Calculated properties

formula  space group  case  functional  remark  result
SiC (carborundum)  P6_3mc  Li_i at the (0001) single Shockley SF (3,1), 4H polytype, Zhdanov notation read towards the Si face, charge state +1  r2SCAN (VASP)  -  Bader charge of Li (on the lowest site in or beside the fault) 0.8 e; shortest Li-C distance (on the lowest site in or beside the fault) 1.889 Å; Bader charge of Li (far from the fault) 0.8 e; shortest Li-C distance (far from the fault) 1.889 Å
a-InGaZnO4 model prepared by cooling at 270 K/ps  -  In atom (bonded to 5 O; 3.29 Å from the defect) at interstitial H (charge +1; as a hydroxyl; nearest metals Zn at 2.6 Å, Ga at 2.7 Å, In at 2.7 Å, Zn at 2.7 Å and Zn at 2.8 Å)  LAK on r2SCAN geometries  such values missed their lab check, which had only other elements; a learned potential made the glass  quadrupole coupling C_Q of ¹¹⁵In -174 MHz
metal-insulator-metal stack of monoclinic (010) HfO2 with (001) TiN electrodes and an additional oxygen dose of 7.5 × 10¹⁴ atoms/cm²  -  Hf atom (bonded to 1 F at 2.02 Å and 5 O at 2.02 to 2.19 Å; bonded to the added F; 3.1 Å into the monoclinic HfO2(010) from the electrode's outer plane) at F on O's site (1.6 Å into the monoclinic HfO2(010) from the electrode's outer plane) in a stack  PBEsol ΔSCF on r2SCAN geometries  atoms' shifts narrowly missed their lab check; one small model of the interface; the frozen core made Hf's shifts 21% too large in test molecules  core-level Hf 4f binding-energy shift (relative to the same atom without the defect) 0.43 eV; initial-state part of the Hf 4f shift (relative to the same atom without the defect) 0.37 eV; final-state (screening) part of the Hf 4f shift (relative to the same atom without the defect) 0.06 eV
α-gallium mononitride  -  boron–fluorine complex (B_{Ga}–F_{N}), charge +2, atom: F with 3 Ga at 2.08 to 2.13 Å, part of the defect  r2SCAN ΔSCF  such values missed their lab check, which had only other elements  core-level F 1s binding-energy shift (relative to F on N's site at charge +2) -0.26 eV; initial-state part of the F 1s shift (relative to F on N's site at charge +2) -0.44 eV; final-state (screening) part of the F 1s shift (relative to F on N's site at charge +2) 0.18 eV
tetragonal P42/nmc HfO2 with N occupying 6.25% of anion sites and compensating V_O on 3.12% of O sites  -  Hf32O58N4 cell at its equilibrium lattice parameters  r2SCAN+rVV10  the tetragonal cell is distorted, and is tetragonal only on average  volume per cation site 32.94 Å³
zirconium impurity at the (10-11)[1-210] symmetric tilt boundary in hexagonal close-packed ruthenium  -  0.66 nm² per solute atom  r²SCAN  this method missed its lab check  segregation energy from a substitutional site in bulk Ru (negative if bound) (most stable site) -0.59 eV
NbAs (niobium monoarsenide)  I4_1md  unsupported (100) film with a thickness of 0.69 nm, made, 4 atomic layers thick, top surface covered by an ordered hydrogen overlayer at 2.4 atoms nm⁻², T = 300 K, current ∥ [010]  r²SCAN  not checked against measurements; a slightly lower magnetic state may exist; for the clean film: a slightly lower magnetic state may exist  ratio to the clean film's ballistic conductance (along the same crystal direction) 0.865
Al2Lu  Fd-3m  interstitial aluminum, most favourable hollow-site position identified, excluding dumbbell configurations  r2SCAN + dilute-defect thermodynamics with r2SCAN vibrations  not checked against measurements  log10 of the equilibrium concentration per lattice site at 400 °C (stoichiometric crystal) -28.1; log10 of the equilibrium concentration per lattice site at 400 °C (0.2 at.% excess Al) -25.1; log10 of the equilibrium concentration per lattice site at 400 °C (0.2 at.% excess Lu) -31.1
SrGa2  P6/mmm  r2SCAN structure  HSE06 + Boltzmann transport with a constant mean free path  the same calculation in r2SCAN missed its lab check; the mean Hall coefficient's sign depends on the scattering that is assumed; so anisotropic that a polycrystal's value can lie far from the mean  ordinary weak-field Hall coefficient at 295 K (negative if electron-like) (field along a) -4.99 ×10⁻¹⁰ m³/C; ordinary weak-field Hall coefficient at 295 K (negative if electron-like) (field along c) 10.7 ×10⁻¹⁰ m³/C; ordinary weak-field Hall coefficient at 295 K (negative if electron-like) (averaged over directions) 0.223 ×10⁻¹⁰ m³/C
α-aluminum(III) oxide  -  magnesium–vacancy complex (Mg_{Al}–V_{O}), q = +1  r²SCAN  such values missed their lab check  initial-state O 1s binding-energy shift from the perfect crystal (one atom 2.1 Å from the defect's centre) 0.23 eV; initial-state O 1s binding-energy shift from the perfect crystal (one atom 2.2 Å from the defect's centre) 0.03 eV; initial-state O 1s binding-energy shift from the perfect crystal (one atom 2.3 Å from the defect's centre, the lower in value of 2 sorts there) -0.25 eV; initial-state O 1s binding-energy shift from the perfect crystal (one atom 2.3 Å from the defect's centre, the higher in value of 2 sorts there) -0.18 eV; initial-state O 1s binding-energy shift from the perfect crystal (one atom 2.7 Å from the defect's centre) 0.91 eV; initial-state O 1s binding-energy shift from the perfect crystal (one atom 2.9 Å from the defect's centre, the 3rd highest in value of 3 sorts there) -0.20 eV
C2H6 on the fully Si–CH3 terminated Si(111) surface  -  adsorbed without dissociation, 0.87/nm²  r2SCAN+rVV10  -  deformation energy of the surface 0.00 eV; deformation energy of the adsorbate 0.00 eV; interaction energy of the deformed adsorbate and surface -0.16 eV; nonlocal dispersion term of the adsorption energy -0.11 eV
antipolar orthorhombic (Pbca) ZrO2 with Gd on 12.5% of the cation sites and compensating vacancies on 3.12% of the O sites  -  stress-free, one quasi-random Zr28Gd4O62 cell  LDA  not checked against measurements; a more distorted form of the stress-free polar phase is lower  energy relative to the polar Pca21 phase -19.4 meV per formula unit